* amorphous Ga-Zn oxide (Ga:Zn = 1:1), Zn atom (neighbours O at 1.92, 1.98, 1.99 and 2.05 Å; H at 1.79 Å; nearest metal Ga at 2.96 Å; 1.79 Å from the defect) at interstitial H (charge 0; as H on metal; nearest metals Zn at 1.8 Å, Zn at 1.9 Å, Zn at 2.2 Å, Zn at 2.6 Å and Zn at 2.8 Å): LAK on r2SCAN geometries (remark: a learned potential made the glass; the structure isn't a minimum in HSE06; this form is never the stable one in HSE06) s-channel spin population in the atom's projector augmented-wave sphere -0.010 electrons, p-orbital spin population in the atom's PAW sphere -0.003 electrons, d-projected spin population within the atomic PAW sphere 0.089 electrons
* gas-phase ion-pair formation e⁻ + Si(vinyl)F2 → SiF2⁻ + C2H3⁺ + e⁻: CCSD(T)//ωB97X-D3(BJ) (remark: not checked against measurements) thermodynamic energy threshold E_thr at 0 K 10.43 eV
* gas-phase reaction GeH2(py) → GeH2 + pyridine, py: pyridine: PBE0-D3(BJ) Ge-N bond distance to the departing ligand in the reactant complex 2.130 Å, total Mayer-Wiberg bond order to the leaving ligand 0.52, relaxed force constant (1/compliance constant) of the scissile bond 102 N/m, Σq_Bader over the atoms of the leaving ligand, reactant state 0.11 e, electronic dissociation energy to unrelaxed fragments 123 kJ/mol
* Y,Ta co-doped antipolar orthorhombic Pbca ZrO2 with 6.25% Y and 6.25% Ta on the cation sites, σ = 0, single SQS configuration, Zr28Y2Ta2O64: HSE06 on r2SCAN+rVV10 geometries (remark: not checked against measurements) total energy difference with respect to the polar Pca2_1 polymorph -7.7 meV per formula unit